DFT results

At the r2SCAN+SOC level, Sc2Sn3Bi intermetallic [I41/amd] shows a density of states within about 0.4 eV of the Fermi level of 0.435 states/eV per atom.
According to MACE-MPA-0 (machine-learned potential), I on the Se site (5-fold site) in calcium yttrium selenide (CaY2Se4) [P2/m] (1/16 substitution) has a substitution energy of 1.08 eV.
According to rMS-RPBEl, Sn substituting for Zn in Mg6IrZn [I4/mmm] (1 in 9) has a density of states within about 0.4 eV of the Fermi level of 0.319 states/eV per atom.
At the GGA-PBEsol level, Na3PS4 (sodium thiophosphate) [Pmn21] shows an onset of strong absorption (10 per μm) of 3.842 eV, a reflectance at 589 nm of 13.09 %, a refractive index at 589 nm of 2.134, an extinction coefficient at 589 nm of 0.000 and an extinction coefficient at 193 nm of 0.884.
According to HSE06, a neutral Te-on-Cd antisite (site 2 of 3) in Cd5ZnSe5Te [P3] (36-atom cell) has a theoretical widest gap near the Fermi level of 1.296 eV and a theoretical gap between filled and empty levels of 1.296 eV.
At the optB88-vdW level, the (100) surface of Rh3Cu intermetallic [I4/mmm] (slab thickness = 9.3 Å) shows a density of states within about 0.2 eV of the Fermi level of 1.762 states/eV per atom.
At the EAM (force field) level, the (11-20) surface of Ta3W3Mo intermetallic [R3m] (slab thickness = 6.8 Å) shows a surface energy of 2.29 J/m2.
At the PET-OMAD-S (machine-learned potential) level, a neutral Sr-on-Au antisite defect in strontium platinum gold arsenide (Sr2Pt3AuAs4) [P-4m2] (40-atom host supercell, chemical potentials taken from the elemental phases) shows a formation energy of -0.15 eV.
According to optB88-vdW, Pt on the Pd site in PdCo3SiGe3 [Cm] (1/4 substitution) has a density of states within about 0.4 eV of the Fermi level of 0.578 states/eV per atom.
At the HSE06 level, VS (vanadium monosulfide) [P-6m2] shows a density of states within about 0.4 eV of the Fermi level of 0.550 states/eV per atom.
At the HISS level, SrHOBr (11-20) [P63mc] (slab thickness = 8.3 Å) shows an ionization potential of 7.48 eV.
According to GGA-PBEsol, ordered Ga0.75Al0.25P0.5Sb0.25As0.25 [P1] has an energy of mixing from Ga3AlP2Sb2 and Ga3AlP2As2 in the Pm structure of 11.25 meV/atom.
According to HSE06, magnesium iron nickel carbide (MgFeNi2C) [P4/mmm] has a magnetic moment of 0.37 μB/atom.
At the r2SCAN+SOC level, Sc substituting for Ge in A15 Nb3Ge [Pm-3n] (1 in 8) shows a density of states within about 0.4 eV of the Fermi level of 0.948 states/eV per atom.
According to r²SCAN, the (100) surface of Mg2Au3Ag3 intermetallic [Immm] (slab thickness = 9.6 Å) has a theoretical band gap of 0.00 eV.
According to GGA-PBEsol, ordered W1.5Mo1.5Ni [P4mm] has a density of states within about 0.4 eV of the Fermi level of 0.850 states/eV per atom.